tetragonal Ag$_{2}$Au$_{2}$SnSb (space group P4mm) by r2SCAN (remark: doubtful: the cell and its end members may not have kept one structure) → mixing energy relative to Ag$_{4}$SnSb and Au$_{4}$SnSb in the P4mm structure -59.94 meV/atom